{"compound": "amorphous In-Zn mixed oxide with a molar In-to-Zn ratio of 1:3", "system": "mean spectrum of 8 random O atoms, non-defective cell, melt-quench realization 4, spectrum broadened by 1 eV, photon energies calibrated using the experimental ZnO peak", "method": "r2SCAN with half a core hole", "remark": "not checked against measurements; a learned potential made the glass", "peak photoabsorption cross section in the single-peaked O K-edge spectrum [Mb]": 1.07}
{"compound": "H2O2-mediated cleavage of the Zr–N bond in aqueous solution (O–O bond preserved, oxidised zirconium nitride surface modelled as a Zr(OH)3-NHZr(OH)3 cluster)", "system": "pathway with the entering group first bound to the metal, at 1 M etchant with 3 more explicit waters", "method": "ωB97M-V/SMD//B3LYP-D4", "remark": "this method missed its lab check; includes the metal's uptake of water; the metal may hold too few waters; forms with a further bridge, which can be much lower, were left out", "free energy of the pre-reaction complex with respect to the isolated reactants at 25 °C [kJ/mol]": -132.2, "Gibbs free energy of the first intermediate (bond intact, new non-water ligand on the metal) relative to the separated reactants at 25 °C [kJ/mol]": -146.3, "ΔG(TS2, 2 H transfers) vs. separated reactants at 25 °C [kJ/mol]": -89.7, "Gibbs free energy of the second intermediate (bond intact, new non-water ligand on the metal) relative to the separated reactants at 25 °C [kJ/mol]": -156.3, "IM3 free energy (ΔG) measured from the separate reactants at 25 °C with a new group other than water attached to the metal before bond cleavage [kJ/mol]": -158.4, "ΔG(separated reactants → product complex) at 25 °C [kJ/mol]": -195.2}
{"compound": "atomic bromine on the aluminum-terminated (110) face of γ-TiAl", "method": "rev-vdW-DF2", "remark": "this method missed its lab check", "E_ad (negative = bound) [eV]": -3.12, "reaction energy of formation from gaseous HBr and gaseous H2 [eV]": -1.44}
{"compound": "PSG with a cation fraction P/(P + Si) of 1/9 (model Si32P4O74)", "system": "one He atom, at the minimum-energy site of one simulation cell, centre 2.97 Å from the closest atom of the guest-free glass, closest contact He···O = 2.98 Å", "method": "rev-vdW-DF2 on r2SCAN+rVV10 geometries", "remark": "not checked against measurements; the glass is a bond-switching model", "binding energy of the dissolved species in the host (free gas as zero, negative if bound) [eV]": -0.05}
{"compound": "gas-phase reaction Sc2Cl6 → 2 ScCl3", "method": "PBE0-D3(BJ)", "remark": "not checked against measurements", "enthalpy change of dissociation at 298 K [kJ/mol]": 197.0, "reaction entropy change, ΔS_r, at 298 K and 1 bar [J/(mol K)]": 172}
{"compound": "isolated neutral Sr–Os atom pair", "system": "lowest-lying state found, unrestricted orbitals", "method": "scalar-relativistic MP2", "remark": "unlike r2SCAN's", "net number of unpaired electrons at 1.8 Å": 0.00}
{"compound": "single MoS2 sheet", "system": "one impact of a neutral 75 eV Ar atom, incident along the normal, aimed at a point 0.1 Å from the middle of the widest gap between the top atoms, on a line that passes 1.73 Å from S at the top and 1.87 Å from S at the top, slab at 0 K, at the moment of the greatest force on the projectile", "method": "r2SCAN molecular dynamics", "remark": "one trajectory, not a mean", "instantaneous force on the projectile [eV/Å]": 15.6, "d(projectile–nearest S) [Å]": 1.90, "depth of the incident particle beneath the highest host atom (negative when above) [Å]": -0.68, "projectile KE [eV]": 61.37}
{"compound": "the gas-phase dissociation GaH(OMe)2⁺ (rearranged) → Ga(OMe)2⁺ + H", "method": "ωB97M-V//ωB97X-D3(BJ)", "remark": "not checked against measurements", "ΔE of dissociation at 0 K [eV]": 1.98}
{"compound": "bare TiN(100) slab", "system": "reaction MoCl5 → MoCl4* + Cl* at a full inhibitor layer of butylphosphonic acid (bound by BuPO3H2 → PC4H10O3* + ½ H2; 5.6 per nm²), less one molecule per cell,, 1.78 nm² surface unit cell", "method": "optB88-vdW//r2SCAN+rVV10", "remark": "not checked against measurements; a product has no bond to the surface, and might desorb", "adsorbed-product state energy with respect to the isolated reactants [eV]": -1.83}
{"compound": "NO* → N* + O* on O-precovered Ir(111) (9.7 O atoms/nm²)", "system": "1.03 nm² surface supercell", "method": "harmonic transition-state theory on rev-vdW-DF2", "remark": "this method missed its lab check on clean surfaces' barriers; the layer rearranges into a higher form than its reference, and a lower one may exist; the barrier may be too high, as the path starts above the reactants' lowest state; the search may have missed a lower arrangement of the layer", "log10 k_fwd (s⁻¹) at 200 °C": -11.2, "log10 k_fwd (s⁻¹) at 300 °C": -7.1, "log10 k_fwd (s⁻¹) at 400 °C": -4.3, "log10 of the reverse rate constant in s⁻¹ at 300 °C, per site at unit coverages": 2.0}
{"compound": "the gas-phase dissociative ionization e⁻ + nPrOH → CH2CH2OH⁺ (rearranged) + CH3 + 2 e⁻", "system": "parent molecule: 1-propanol", "method": "r2SCAN-D4//ωB97X-D3(BJ)", "0 K thermochemical limit for the reaction [eV]": 9.88}
{"compound": "O vacancy at the 180° domain wall on (100) in polar orthorhombic (Pca2₁) ZrO2", "system": "same tetragonal distortion in both domains, no polar-layer offset, q = +2, defect at nonpolar parent coordinates (0.25, 0.75, 0.25), 3-coordinate O site, 51 Å² of DW per defect", "method": "HSE06 on r2SCAN+rVV10 geometries", "remark": "not checked against measurements; the defect changes its form as the wall passes; uncorrected for its images' field, which can attract the wall", "energy difference between the two domains (absolute value) [eV]": 0.011}
{"compound": "4H-silicon carbide", "system": "In_Si, 4H polytype, charge 0, spin 1/2, on the hexagonal site of Si, about C1 symmetry, nucleus: C with 4 Si at 1.88 to 1.89 Å, 5.93 Å from the atom with the most spin", "method": "HSE06", "¹³C hyperfine tensor eigenvalue with the smallest absolute value [MHz]": -0.98, "intermediate-magnitude principal value of the ¹³C hyperfine tensor [MHz]": -1.07, "largest-magnitude principal value of the ¹³C hyperfine tensor [MHz]": 26.0, "part of the ¹³C hyperfine constant a_iso due to core-electron spin polarization [MHz]": -10.3}
{"compound": "Sc-doped polar orthorhombic Hf0.5Zr0.5O2 (Pca2₁) with Sc on 6.25% of cation sites and charge-compensating vacancies on 1.56% of O sites", "system": "polar-phase (111) in-plane lattice, ε_∥ = -2%, this phase in its lowest-energy epitaxial orientation, single quasirandom Hf15Zr15Sc2O63 supercell", "method": "HSE06 on r2SCAN+rVV10 geometries", "remark": "not checked against measurements", "HOMO energy relative to the polar Pca2_1 film, anion-aligned [eV]": 0.00, "ΔE_C relative to the polar Pca21 film (aligned at the anions) [eV]": 0.01}
{"compound": "surface decomposition of SiCl2F* to SiClF* + Cl* on the Si termination of NiSi2(111)", "method": "r2SCAN+rVV10//rev-vdW-DF2", "remark": "not checked against measurements", "energy of reaction with all species adsorbed separately [eV]": 0.22}
{"compound": "N on O's site in amorphous Ga-Zn oxide (Ga:Zn = 1:5)", "system": "at an O site originally bonded to Ga at 1.82 Å, Zn at 1.96 Å, Zn at 2.02 Å, Zn at 2.38 Å", "method": "HISS", "remark": "a learned potential made the glass; not checked against measurements, and a related check on crystals missed; a single hole may be bound too weakly; one site in one model", "effective correlation energy U [eV]": 0.70}
{"compound": "clean W(110)", "system": "reaction HfCl4 → HfCl3* + Cl* at a full inhibitor layer of tris(dimethylamino)(methyl)silane (bound by SiMe(NMe2)3 → SiC5H15N2* + C2H6N*; 1.3 per nm²), A = 1.48 nm², P = 10 Pa", "method": "transition-state theory on r2SCAN+rVV10", "remark": "not checked against measurements; a higher saddle may lie on the way; a product has no bond to the surface, and might desorb; from a constrained structure, not a true saddle; other bonds change too; the inhibitors move aside, over an unknown barrier; the top may be a constrained point on the way into the layer; with estimated vibrations", "log10 of the net turnover frequency in s⁻¹ at 150 °C, neglecting competing reactions": -3.7, "log10 of the net turnover frequency in s⁻¹ at 250 °C, neglecting competing reactions": -3.3, "log10 of the net turnover frequency in s⁻¹ at 350 °C, neglecting competing reactions": -3.4}
{"compound": "gas-phase reaction SnCl(NMe2)3 → Sn(NMe2)3 + Cl", "method": "a collision-limit estimate on CCSD(T)//PBE0-D3(BJ)", "remark": "not checked against measurements", "upper limit of log10 k∞ (k∞ in s⁻¹) at 200 °C": -23.7, "upper limit of log10 k∞ (k∞ in s⁻¹) at 300 °C": -16.6, "upper limit of log10 k∞ (k∞ in s⁻¹) at 400 °C": -11.5}
{"compound": "CH2CHCH2O + O → CH2CHCHO + OH reaction with all species adsorbed on Cu(111)", "method": "harmonic transition-state theory on RPBE//rev-vdW-DF2", "log10 of the forward rate constant in site⁻¹ s⁻¹ at 200 °C and unit coverages": 6.4, "log10 of the forward rate constant in site⁻¹ s⁻¹ at 300 °C and unit coverages": 7.5, "log10 of the forward rate constant in site⁻¹ s⁻¹ at 400 °C and unit coverages": 8.3, "log10 of the reverse rate constant in s⁻¹ at 300 °C, per site at unit coverages": 4.3}
{"compound": "BHOC(CF3)(CHC(CF3)(O)) adsorbed on Ru(0001)", "method": "rev-vdW-DF2", "remark": "some starts fell apart, so it may be short-lived", "net adsorbate charge (Bader partitioning of the electron density) [e]": -1.06, "adsorption-induced work function change at a coverage of one adsorbate per 1.59 nm² [eV]": 0.21, "maximum harmonic vibrational wavenumber of the adsorbate [cm⁻¹]": 3067}
{"compound": "GaN (gallium nitride)", "system": "V_N-H_i, charge +1, spin 1/2, about Cs symmetry, nucleus: N with 4 Ga at 1.90 to 1.96 Å, 3.89 Å from the atom with the most spin, mean of 2 alike", "method": "r2SCAN on HSE06 geometries", "remark": "this charge is never the stable one; in a test radical the isotropic part was over 25% off the all-electron value", "isotropic part of the nitrogen-14 hyperfine tensor [MHz]": 3.93, "b(¹⁴N) in A∥ = a + 2b [MHz]": 0.37}
{"compound": "amorphous In-Ga mixed oxide with a molar In-to-Ga ratio of 1:1", "system": "O vacancy holding one H (charge 0; as H on metal; the missing O was bonded to 3 Ga; nearest metals Ga at 1.8 Å, In at 2.0 Å, Ga at 2.7 Å, Ga at 3.3 Å and Ga at 3.4 Å)", "method": "HSE06", "remark": "not checked against measurements; a learned potential made the glass", "energy above the average of the two neighbouring charge states (positive values indicate a form that is never stable) [eV]": 1.61}
{"compound": "beta-silicon nitride", "system": "B_Si-H_i, charge -1, spin 1/2, about C1 symmetry, nucleus: Si with 4 N at 1.73 to 1.76 Å, 2.63 Å from the atom with the most spin", "method": "PBEsol on HSE06 geometries", "remark": "this charge is never the stable one; the isotropic part lacks core polarization", "A_iso(²⁹Si) [MHz]": -2.62, "anisotropic ²⁹Si hyperfine constant b (A∥ = a + 2b) [MHz]": -0.42}
{"compound": "CaF2(111) slab", "system": "reaction Ca* + 2 F* + Al(CH3)3(g) → Ca vacancy + CaF(CH3)(g) + AlF(CH3)2(g) at a top Ca atom (originally bonded to 7 F), surface unit cell of 1.52 nm²", "method": "HSE06-D3(BJ)//r2SCAN+rVV10", "remark": "r2SCAN+rVV10 missed its lab check on which materials etch", "overall reaction energy, normalised to the number of atoms removed [eV]": 7.05}
{"compound": "a shorted capacitor of wurtzite ZnO (0001) between Nb-ended NbN(111) electrodes", "system": "8 cation planes thick, rock-salt NbN strained to fit the film, single domain", "method": "RPBE on r2SCAN+rVV10 geometries", "remark": "the same calculation in r2SCAN+rVV10 missed its lab check; an interface reacted; carriers spilled into the film in r2SCAN+rVV10, so barriers and fields reflect a pinned band edge, not the interface; includes any change in the interface's bonding", "switching-induced shift of the electron injection barrier (P away from minus toward the electrode) [eV]": -0.82}
{"compound": "alpha-quartz SiO2", "space_group": "P3221", "system": "Al on Si's site next to interstitial Cu, charge 0, C1 symmetry", "method": "PBEsol at r2SCAN's lattice", "interatomic distance d_Al–O from the defect Al, averaged over 2 adjacent O atoms [Å]": 1.711}
{"compound": "gaseous sulfuryl chloride (SO2Cl2)", "system": "O atom (bonded to S; one of 2 alike), gas phase, single molecule", "method": "r2SCAN ΔSCF on r2SCAN+rVV10 geometries", "vacuum-referenced O 1s core-level binding energy calibrated against one experimental peak [eV]": 539.52, "XPS chemical shift of O 1s vs. O bonded to 2 H in H2O(g) [eV]": -0.38, "initial-state O 1s chemical shift referenced to O bonded to 2 H atoms in the free H2O molecule [eV]": 1.55, "screening contribution to the O 1s binding energy shift with respect to O bound to 2 H atoms in gaseous H2O [eV]": -1.93}
{"compound": "amorphous HfO2 with 6.7 OH per nm²", "system": "pivalic acid adsorbed, 1.19 nm² cell, gas at 10 Pa", "method": "transition-state theory on r2SCAN+rVV10", "remark": "not checked against measurements; one patch of a glass that a learned potential made", "log10 of the equilibrium site occupancy (fraction of sites) by the intact molecule at 250 °C, neglecting reactions": -0.1}
{"compound": "ordered Hf0.5Zr0.5O2", "space_group": "Pc", "system": "La_Zr, polar orthorhombic phase, Hf and Zr in alternate (001) planes, charge +1, spin 1, about C1 symmetry, nucleus: La with 8 O at 2.29 to 3.00 Å, part of the defect, 4.72 Å from the atom with the most spin", "method": "r2SCAN on HSE06 geometries", "remark": "a lower, rearranged state exists; the defect's images may have set the spin's place", "spin density integrated over the atom's Voronoi cell [electrons]": 0.045}
{"compound": "Li_i in amorphous MgSiO3", "system": "charge: +1, configurational average over supercells", "method": "PBEsol on r2SCAN geometries", "remark": "not checked against measurements; a learned potential made the glass", "migration barrier over 10 Å from the lowest-energy site [eV]": 1.41}
{"compound": "hexagonal lanthanum oxide", "space_group": "P-3m1", "system": "vanadium replacing La, each chemical potential set to the energy per atom of the pure element", "method": "rev-vdW-DF2 with HSE06 band edges", "remark": "not checked against measurements", "formation energy for E_F in the middle of the band gap [eV]": 3.02, "thermodynamically stable charge state at E_F = E_VBM + E_g/2 [e]": 2}
{"compound": "isolated neutral As–Kr atom pair", "system": "lowest-lying state found, unrestricted orbitals", "method": "scalar-relativistic r2SCAN", "⟨S²⟩ value at R = 2.2 Å": 0.76, "⟨S²⟩ value at R = 2.4 Å": 0.76, "⟨S²⟩ value at R = 2.6 Å": 3.75, "⟨S²⟩ value at R = 2.8 Å": 3.75, "⟨S²⟩ value at R = 3 Å": 3.75, "⟨S²⟩ value at R = 3.25 Å": 3.75}